Computed values

theta-alumina, complex of a vacant Al site and N substituting for O, charge +4, at a 3-fold site of O, Cs symmetry, local vibrational mode: the 2nd highest of 3; RPBE at r2SCAN's lattice (remark: its lab check passed, but had no case like this; the structure may be metastable in r2SCAN); harmonic wavenumber for a supercell of 100 lattice sites with single-k-point sampling: 1382 cm⁻¹
cubic indium phosphide (F-43m), complex of H in an interstitial position and Se substituting for P, charge 0, C3v symmetry, local vibrational mode: the highest of 2 found about its light atoms, mainly a stretch of In-H; RPBE at r2SCAN's lattice (remark: rough, as the stretch pulls hard on its neighbours); harmonic wavenumber for a supercell of 64 lattice sites with single-k-point sampling: 1258 cm⁻¹
bare ruthenium (0001) substrate, band of the skeletal bend at Si bonded to three F and two Ru (mixed with the Ru-F stretch of F bonded to Ru and Si; the lower in wavenumber of 2 such; one mode per cell) at the reacting site before the step F* + SiF3* → SiF4 (earlier: SiF4 dissociates at its bond to F), 1.0 nm² supercell; PBEsol (remark: such values missed their lab check in r2SCAN+rVV10); harmonic wavenumber: 296 cm⁻¹
a-SiO2 (4.1 OH/nm²), band of the antisymmetric C-H stretch of CH3 bonded to C (4 modes per cell) at the reacting site after the step O-H* + SiMe3(NEt2) → O-SiMe2(NEt2)* + CH4, 1.5 nm² supercell; r2SCAN+rVV10 (remark: such values missed their lab check in r2SCAN+rVV10; one small patch, and a learned potential made the glass; the product may have lower forms); intensity-weighted harmonic frequency ΣI_iω_i/ΣI_i: 3104 cm⁻¹; Morse-estimated fundamental ν01: 2977 cm⁻¹; harmonic wavenumber after deuteration (H → D): 2298 cm⁻¹